1. gallium mononitride, As_Ga, most stable configuration of each charge state: DD-r²SCAN (remark: not checked against measurements) lowest principal value of the elastic dipole (positive if it expands the crystal) (charge +2, Fermi level at the valence band top) -3.6 eV, middle principal value of the elastic dipole (positive if it expands the crystal) (charge +2, Fermi level at the valence band top) 2.3 eV, highest principal value of the elastic dipole (positive if it expands the crystal) (charge +2, Fermi level at the valence band top) 2.3 eV
2. ferroelectric orthorhombic hafnium dioxide, C_O, most stable configuration of each charge state: r2SCAN meta-GGA (remark: not checked against measurements) lowest principal value of the elastic dipole (positive if it expands the crystal) (charge -2, Fermi level at the valence band top) 5.7 eV, middle principal value of the elastic dipole (positive if it expands the crystal) (charge -2, Fermi level at the valence band top) 14.6 eV, highest principal value of the elastic dipole (positive if it expands the crystal) (charge -2, Fermi level at the valence band top) 15.3 eV
3. monoclinic ZrO2 (space group P21/c), Rh on Zr's site, in its lowest form at each charge: r2SCAN meta-GGA (remark: not checked against measurements) lowest principal value of the elastic dipole (positive if it expands the crystal) (charge -1, Fermi level at the valence band top) -8.1 eV, middle principal value of the elastic dipole (positive if it expands the crystal) (charge -1, Fermi level at the valence band top) -0.3 eV, highest principal value of the elastic dipole (positive if it expands the crystal) (charge -1, Fermi level at the valence band top) 4.9 eV
4. diamond cubic Si (space group Fd-3m), Ga on Si's site next to Ga on Si's site, in its lowest form at each charge: DD-r²SCAN lowest principal value of the elastic dipole (positive if it expands the crystal) (charge 0) -2.3 eV, middle principal value of the elastic dipole (positive if it expands the crystal) (charge 0) 9.1 eV, highest principal value of the elastic dipole (positive if it expands the crystal) (charge 0) 9.1 eV
5. β-gallia (space group #12), (Li_Ga + Hᵢ) complex, most stable configuration of each charge state: r2SCAN meta-GGA (remark: the supercell may bias an open shell's anisotropy; not checked against measurements) lowest principal value of the elastic dipole (positive if it expands the crystal) (charge 0) -2.6 eV, middle principal value of the elastic dipole (positive if it expands the crystal) (charge 0) 2.3 eV, highest principal value of the elastic dipole (positive if it expands the crystal) (charge 0) 6.5 eV
6. aluminium nitride, Os_Al, most stable configuration of each charge state: HSE06 hybrid DFT (remark: not checked against measurements) lowest principal value of the elastic dipole (positive if it expands the crystal) (charge -1, Fermi level at the valence band top) -5.7 eV, middle principal value of the elastic dipole (positive if it expands the crystal) (charge -1, Fermi level at the valence band top) 16.3 eV, highest principal value of the elastic dipole (positive if it expands the crystal) (charge -1, Fermi level at the valence band top) 16.3 eV
7. magnesium monoxide, (Va_Mg + Hᵢ) complex, most stable configuration of each charge state: DD-r²SCAN (remark: the supercell may bias an open shell's anisotropy; not checked against measurements) lowest principal value of the elastic dipole (positive if it expands the crystal) (charge +1, Fermi level at the valence band top) 1.3 eV, middle principal value of the elastic dipole (positive if it expands the crystal) (charge +1, Fermi level at the valence band top) 5.2 eV, highest principal value of the elastic dipole (positive if it expands the crystal) (charge +1, Fermi level at the valence band top) 5.2 eV
8. alpha-titanium, Hᵢ, at the global minimum of its migration energy profile: DFT (PBEsol) (remark: a rival form or path lies close; this method missed its lab check) lowest principal value of the elastic dipole (positive if it expands the crystal) 1.2 eV, middle principal value of the elastic dipole (positive if it expands the crystal) 1.2 eV, highest principal value of the elastic dipole (positive if it expands the crystal) 1.5 eV
9. hafnium zirconate (space group #7), (F_O + Hᵢ) complex, ordered alloy, ground-state structure in each charge state: DD-r²SCAN (remark: the pair may not be bound; not checked against measurements) lowest principal value of the elastic dipole (positive if it expands the crystal) (charge +2, Fermi level at the valence band top) -2.2 eV, middle principal value of the elastic dipole (positive if it expands the crystal) (charge +2, Fermi level at the valence band top) 4.8 eV, highest principal value of the elastic dipole (positive if it expands the crystal) (charge +2, Fermi level at the valence band top) 7.6 eV
10. 3C-SiC (space group F-43m), Mg on Si's site, in its lowest form at each charge: HSE06 hybrid DFT (remark: not checked against measurements) lowest principal value of the elastic dipole (positive if it expands the crystal) (charge 0) 8.7 eV, middle principal value of the elastic dipole (positive if it expands the crystal) (charge 0) 9.2 eV, highest principal value of the elastic dipole (positive if it expands the crystal) (charge 0) 14.9 eV
11. A-type lanthanum(III) oxide, Al_La, most stable configuration of each charge state: HSE06 hybrid DFT (remark: the supercell may bias an open shell's anisotropy; not checked against measurements) lowest principal value of the elastic dipole (positive if it expands the crystal) (charge +1, Fermi level at the valence band top) -10.5 eV, middle principal value of the elastic dipole (positive if it expands the crystal) (charge +1, Fermi level at the valence band top) -8.0 eV, highest principal value of the elastic dipole (positive if it expands the crystal) (charge +1, Fermi level at the valence band top) 2.7 eV
12. α-aluminium oxide (space group #167), Niᵢ, most stable configuration of each charge state: r2SCAN meta-GGA (remark: the supercell may bias an open shell's anisotropy; not checked against measurements) lowest principal value of the elastic dipole (positive if it expands the crystal) (charge +2, Fermi level at the valence band top) 7.9 eV, middle principal value of the elastic dipole (positive if it expands the crystal) (charge +2, Fermi level at the valence band top) 7.9 eV, highest principal value of the elastic dipole (positive if it expands the crystal) (charge +2, Fermi level at the valence band top) 37.3 eV
13. rhombohedral LaAlO3 (space group R-3c), interstitial N, in the lowest form on its migration path: r2SCAN meta-GGA (remark: rough, as the host's stress is far from linear; a rival form or path lies close; not checked against measurements) lowest principal value of the elastic dipole (positive if it expands the crystal) (charge -1, Fermi level at the valence band top) 9.1 eV, middle principal value of the elastic dipole (positive if it expands the crystal) (charge -1, Fermi level at the valence band top) 17.6 eV, highest principal value of the elastic dipole (positive if it expands the crystal) (charge -1, Fermi level at the valence band top) 32.0 eV
14. bixbyite indium sesquioxide, Mn_In, most stable configuration of each charge state: HSE06 hybrid DFT (remark: the supercell may bias an open shell's anisotropy; not checked against measurements) lowest principal value of the elastic dipole (positive if it expands the crystal) (charge +1, Fermi level at the valence band top) -12.6 eV, middle principal value of the elastic dipole (positive if it expands the crystal) (charge +1, Fermi level at the valence band top) -12.6 eV, highest principal value of the elastic dipole (positive if it expands the crystal) (charge +1, Fermi level at the valence band top) -9.0 eV
15. cubic diamond (carbon), (Va_C + Hᵢ) complex, most stable configuration of each charge state: HSE06 hybrid DFT lowest principal value of the elastic dipole (positive if it expands the crystal) (charge 0) 1.6 eV, middle principal value of the elastic dipole (positive if it expands the crystal) (charge 0) 7.8 eV, highest principal value of the elastic dipole (positive if it expands the crystal) (charge 0) 12.0 eV
16. α-quartz silicon(IV) oxide (space group #154), (B_Si + Fᵢ) complex, most stable configuration of each charge state: HSE06 hybrid DFT (remark: the supercell may bias an open shell's anisotropy; not checked against measurements) lowest principal value of the elastic dipole (positive if it expands the crystal) (charge -1, Fermi level at the valence band top) -1.7 eV, middle principal value of the elastic dipole (positive if it expands the crystal) (charge -1, Fermi level at the valence band top) 1.4 eV, highest principal value of the elastic dipole (positive if it expands the crystal) (charge -1, Fermi level at the valence band top) 3.9 eV
17. zinc-blende SiGe (space group F-43m), interstitial Au, an ordered alloy, in the lowest form on its migration path: HSE06 hybrid DFT (remark: a rival form or path lies close; not checked against measurements) lowest principal value of the elastic dipole (positive if it expands the crystal) (charge +1, Fermi level at the valence band top) 8.6 eV, middle principal value of the elastic dipole (positive if it expands the crystal) (charge +1, Fermi level at the valence band top) 11.9 eV, highest principal value of the elastic dipole (positive if it expands the crystal) (charge +1, Fermi level at the valence band top) 11.9 eV
18. β-Si3N4 (space group P63/m), B on Si's site next to O on N's site, in its lowest form at each charge: HSE06 hybrid DFT (remark: the pair may not be bound; not checked against measurements) lowest principal value of the elastic dipole (positive if it expands the crystal) (charge -2, Fermi level at the valence band top) -17.1 eV, middle principal value of the elastic dipole (positive if it expands the crystal) (charge -2, Fermi level at the valence band top) -12.6 eV, highest principal value of the elastic dipole (positive if it expands the crystal) (charge -2, Fermi level at the valence band top) 7.7 eV
19. rutile germanium oxide (space group #136), (Va_O + Va_O) complex, most stable configuration of each charge state: HSE06 hybrid DFT (remark: the supercell may bias an open shell's anisotropy; not checked against measurements) lowest principal value of the elastic dipole (positive if it expands the crystal) (charge +1, Fermi level at the valence band top) -4.5 eV, middle principal value of the elastic dipole (positive if it expands the crystal) (charge +1, Fermi level at the valence band top) 11.1 eV, highest principal value of the elastic dipole (positive if it expands the crystal) (charge +1, Fermi level at the valence band top) 13.7 eV
20. gallium monoarsenide, (C_As + Va_As) complex, most stable configuration of each charge state: DD-r²SCAN lowest principal value of the elastic dipole (positive if it expands the crystal) (charge +2, Fermi level at the valence band top) -4.3 eV, middle principal value of the elastic dipole (positive if it expands the crystal) (charge +2, Fermi level at the valence band top) -3.7 eV, highest principal value of the elastic dipole (positive if it expands the crystal) (charge +2, Fermi level at the valence band top) 0.3 eV
21. C54-titanium disilicide, W_Ti: RPBE (remark: not checked against measurements) lowest principal value of the elastic dipole (positive if it expands the crystal) -3.4 eV, middle principal value of the elastic dipole (positive if it expands the crystal) -2.6 eV, highest principal value of the elastic dipole (positive if it expands the crystal) -2.3 eV
22. aluminium arsenide, Hᵢ, most stable configuration of each charge state: DD-r²SCAN (remark: not checked against measurements) lowest principal value of the elastic dipole (positive if it expands the crystal) (charge +1, Fermi level at the valence band top) 4.0 eV, middle principal value of the elastic dipole (positive if it expands the crystal) (charge +1, Fermi level at the valence band top) 4.0 eV, highest principal value of the elastic dipole (positive if it expands the crystal) (charge +1, Fermi level at the valence band top) 7.3 eV
23. InGaZnO4 (space group P2/m), Hf on In's site next to a vacancy of Ga, with its cations ordered, in its lowest form at each charge: DD-r²SCAN (remark: not checked against measurements) lowest principal value of the elastic dipole (positive if it expands the crystal) (charge -2, Fermi level at the valence band top) -5.4 eV, middle principal value of the elastic dipole (positive if it expands the crystal) (charge -2, Fermi level at the valence band top) 5.6 eV, highest principal value of the elastic dipole (positive if it expands the crystal) (charge -2, Fermi level at the valence band top) 12.4 eV
24. wolfram, (Mg_W + Va_W) complex, at the global minimum of its migration energy profile: DFT (PBEsol) (remark: this method missed its lab check) lowest principal value of the elastic dipole (positive if it expands the crystal) -13.4 eV, middle principal value of the elastic dipole (positive if it expands the crystal) -7.1 eV, highest principal value of the elastic dipole (positive if it expands the crystal) -7.1 eV
25. rutile tin(IV) oxide (space group #136), C_O, most stable configuration of each charge state: HSE06 hybrid DFT (remark: the supercell may bias an open shell's anisotropy; not checked against measurements) lowest principal value of the elastic dipole (positive if it expands the crystal) (charge -1, Fermi level at the valence band top) 10.0 eV, middle principal value of the elastic dipole (positive if it expands the crystal) (charge -1, Fermi level at the valence band top) 10.2 eV, highest principal value of the elastic dipole (positive if it expands the crystal) (charge -1, Fermi level at the valence band top) 11.7 eV
26. germanium, (B_Ge + Hᵢ) complex, most stable configuration of each charge state: HSE06 hybrid DFT lowest principal value of the elastic dipole (positive if it expands the crystal) (charge 0) -6.5 eV, middle principal value of the elastic dipole (positive if it expands the crystal) (charge 0) -6.5 eV, highest principal value of the elastic dipole (positive if it expands the crystal) (charge 0) -0.8 eV